tetragonal ordered Sc0.6In0.4N in I4/mmm, no. 139, (110) face, 4.5 Å slab by SevenNet-l3i5 (machine-learned potential) => surface energy 0.81 J/m²
Ga2NP in R3m, (11-20) surface, 5.3 Å film by PET-OMAD-S (machine-learned potential) => surface energy 0.80 J/m²
monoclinic ZnWO4, (010) face, 17.5 Å slab by SevenNet-l3i5 (machine-learned potential) => surface energy 0.32 J/m²
orthorhombic AgInS2 in Pna21, no. 33, (100) face, 10.5 Å slab by MACE-MPA-0 (machine-learned potential) => surface energy 0.35 J/m²
CoAlO3 in R-3, (11-20) surface, 7.2 Å film by PET-MAD-S 1.6 (machine-learned potential) => surface energy 2.30 J/m²
Fe2P-type Pt2Ge, (10-10) face, 11.8 Å slab by PBEsol (remark: doubtful: it includes the strain energy of another functional's geometry) => surface energy 1.59 J/m²
monteponite (CdO), (110) face, 8.3 Å slab by PBEsol => surface energy 1.37 J/m² [lab value: CdO (Fm-3m): mean surface energy = 0.5 J/m² (rough surface enthalpy from heat of dissolution of powder, heat of solution calorimetry)]
Ni2GeSi in Pmc21, (010) surface, 16.9 Å film by LDA (remark: doubtful: it includes the strain energy of another functional's geometry) => surface energy 2.37 J/m²
cubic Cs2PdF6 in Fm-3m, no. 225, (110) face, 6.3 Å slab by PBEsol => surface energy 0.14 J/m²
tetragonal Zn3STe2 in I-4m2, no. 119, (100) face, 4.2 Å slab by LDA => surface energy 0.38 J/m²
Zn2SSe in R3m, (11-20) surface, 4.0 Å film by PBE => surface energy 0.26 J/m²
brookite TiO2 in Pbca, no. 61, (010) face, 4.6 Å slab by rigid-ion Morse (force field) => surface energy 1.71 J/m² [lab value: TiO2 (brookite, Pbca): mean surface energy = 1 J/m² (calorimetry)]